* AuAlSeS (Cm): DFT-LDA (remark: doubtful) directional harmonic mean hole mass ⟨1/mh*⟩⁻¹ 0.549 m0
* rubidium potassium magnesium hydride RbKMgH4 (I4mm, no. 107): r2SCAN-L (remark: doubtful) directional harmonic mean hole mass ⟨1/mh*⟩⁻¹ 1.640 m0
* ordered Ba1.5Sr0.5RhH5 (Pmm2, no. 25): r2SCAN meta-GGA (remark: doubtful) directional harmonic mean hole mass ⟨1/mh*⟩⁻¹ 4.019 m0
* Al5NAs4 (Cm, no. 8): vdW-DF3-opt2 (remark: doubtful) directional harmonic mean hole mass ⟨1/mh*⟩⁻¹ 0.449 m0
* ordered Zn0.5Cd0.5SnO3 (R32, no. 155): r2SCAN meta-GGA directional harmonic mean hole mass ⟨1/mh*⟩⁻¹ 1.810 m0, median energy of optical transitions 8.816 eV
* ordered Mg0.5Zn0.25Cd0.25Te (I-4, no. 82): DFT (PBEsol) directional harmonic mean hole mass ⟨1/mh*⟩⁻¹ 0.288 m0, E_mix (ref. MgZnTe2 and MgCdTe2, both I-42d) 1.548 meV per atom
* PbGeSn2Se3Te (Amm2, no. 38): r2SCAN+rVV10 directional harmonic mean hole mass ⟨1/mh*⟩⁻¹ 0.213 m0
* ordered In0.5Ga0.5Se (P-1, no. 2): HSE06 hybrid DFT directional harmonic mean hole mass ⟨1/mh*⟩⁻¹ 0.280 m0
* ordered Cs0.5Rb0.5KPdTe2 (C2, no. 5): r2SCAN meta-GGA directional harmonic mean hole mass ⟨1/mh*⟩⁻¹ 0.607 m0
* ordered PbSn3Se2.5S1.5 (Cm, no. 8): SOGGA directional harmonic mean hole mass ⟨1/mh*⟩⁻¹ 0.178 m0
* Li5CuSb2S8 (P1, no. 1): DFT (PBEsol) directional harmonic mean hole mass ⟨1/mh*⟩⁻¹ 1.241 m0, E_mix (ref. Cu3SbS4 and Li3SbS4, both Pmn21) 1.266 meV per atom
* Li2BeGeSe4 (I-4, no. 82): HSE03 directional harmonic mean hole mass ⟨1/mh*⟩⁻¹ 0.464 m0
* CaMg3F8 (Pm-3m): HSE06 hybrid DFT directional harmonic mean hole mass ⟨1/mh*⟩⁻¹ 1.975 m0
* ordered Si0.5Ge0.5S2 (P21, no. 4): DFT-LDA directional harmonic mean hole mass ⟨1/mh*⟩⁻¹ 1.269 m0, polycrystalline shear modulus in the Voigt-Reuss-Hill approximation 10.49 GPa, Young's modulus (Voigt–Reuss–Hill average) 27.03 GPa, maximum phonon frequency at Γ (simulation cell) 571.5 cm⁻¹, E_mix (ref. SiS2 and GeS2, both P21/c) 0.145 meV per atom, Poisson's ratio νH in the Hill approximation 0.288
* HfSeHBr (R3m): DFT-LDA directional harmonic mean hole mass ⟨1/mh*⟩⁻¹ 0.699 m0
* lonsdaleite (C): r2SCAN meta-GGA directional harmonic mean hole mass ⟨1/mh*⟩⁻¹ 0.424 m0 [expt.: C (diamond, Fd-3m): hole mass = 0.75 m_e (300 K, density-of-states)]
* ZnGa2SeTe3 (P1, no. 1): HSE06 hybrid DFT directional harmonic mean hole mass ⟨1/mh*⟩⁻¹ 0.275 m0
* ordered CdSi0.5Ge0.5P2 (I-4, no. 82): GLLB-SC directional harmonic mean hole mass ⟨1/mh*⟩⁻¹ 0.298 m0
* BaCa3Se4 (P4/mmm): EV93 directional harmonic mean hole mass ⟨1/mh*⟩⁻¹ 0.487 m0
* sodium lanthanum chloride Na3LaCl6 (R-3, no. 148): mBEEF directional harmonic mean hole mass ⟨1/mh*⟩⁻¹ 3.503 m0
* SbSeCl (C2/m), sheet, 1 layer: rVV10 directional harmonic mean hole mass ⟨1/mh*⟩⁻¹ 0.860 m0
* ordered Si0.5Ge0.5C2N4 (P-43m, no. 215): MS0 (remark: doubtful) directional harmonic mean hole mass ⟨1/mh*⟩⁻¹ 1.062 m0
* strontium gallium aluminum sulfide SrGaAlS4 (P4/nbm, no. 125): TM directional harmonic mean hole mass ⟨1/mh*⟩⁻¹ 0.926 m0
* strontium calcium selenide SrCa5Se6 (C2/m, no. 12): r2SCAN+D3(BJ) directional harmonic mean hole mass ⟨1/mh*⟩⁻¹ 0.429 m0